{"compound": "diamond cubic Si", "space_group": "Fd-3m", "system": "Pt on Si's site next to interstitial C, charge +1, Cs symmetry, local vibrational mode: the highest of 2", "method": "RPBE at r2SCAN's lattice", "ω_harm (64-site cell, 1 k-point) [cm⁻¹]": 983}
{"compound": "β-Si3N4", "space_group": "P63/m", "system": "Al on Si's site next to interstitial H, charge 0, C1 symmetry, local vibrational mode: the 5th highest of 5, mostly of atoms other than the defect's H, in a phonon gap", "method": "r2SCAN", "remark": "its lab check passed, but had no case like this; may lie within the host's longitudinal optical band", "ω_harm [cm⁻¹]": 763}
{"compound": "hydroxylated (101) face of α-cristobalite SiO2 with 4.9 OH nm⁻² present as single silanols", "system": "band of the Si-O stretch of O bonded to Hf and Si (mixed with the Hf-O stretch of O bonded to Hf and Si; one mode per cell) at the reacting site before the step Hf-O-H* + SiH3(NiPr2) → Hf-O-SiH3* + HNiPr2 (earlier: HfCl4 binds at O-H and loses Cl as HCl, then H2O replaces the grafted group's Cl with OH, releasing HCl (three times)), A_cell = 1.6 nm²", "method": "PBEsol", "remark": "such values missed their lab check in r2SCAN+rVV10", "harmonic vibrational wavenumber ν̃ [cm⁻¹]": 1036}
{"compound": "bixbyite indium sesquioxide", "system": "C–Zn complex (C_O–Zn_In), charge +3, C1 symmetry, local vibrational mode: the 3rd highest of 3, mainly a stretch of Zn-C", "method": "RPBE at r2SCAN's lattice", "remark": "its lab check passed, but had no case like this", "ω_harm [cm⁻¹]": 747}
{"compound": "monoclinic HfO2", "space_group": "P21/c", "system": "Sr on Hf's site next to interstitial H, charge -1, C1 symmetry, local vibrational mode: the 2nd highest of 2, a bend or wag of H across its bond to O", "method": "PBEsol at r2SCAN's lattice", "ω_harm [cm⁻¹]": 854}
{"compound": "pristine Ru(0001)", "system": "band of the Ru-N stretch of NH bonded to C and Ru (one mode per cell) at the reacting site after the step aniline → NHPh* + H* (aniline dissociates at a bond to H), A_cell = 1.0 nm²", "method": "rev-vdW-DF2", "remark": "such values missed their lab check in r2SCAN+rVV10; the product may have lower forms", "harmonic vibrational wavenumber ν̃ [cm⁻¹]": 345}
{"compound": "θ-aluminium oxide", "space_group": "C2/m", "system": "N–vacancy complex (N_O–V_Al), charge +3, at a 3-fold site of O, Cs symmetry, local vibrational mode: the 2nd highest of 2", "method": "RPBE at r2SCAN's lattice", "remark": "its lab check passed, but had no case like this", "ω_harm [cm⁻¹]": 1015}
{"compound": "wurtzite gallium(III) nitride", "system": "S–N complex (S_N–N_i), charge 0, Cs symmetry, local vibrational mode: the 2nd highest of 4", "method": "RPBE at r2SCAN's lattice", "ω_harm [cm⁻¹]": 798}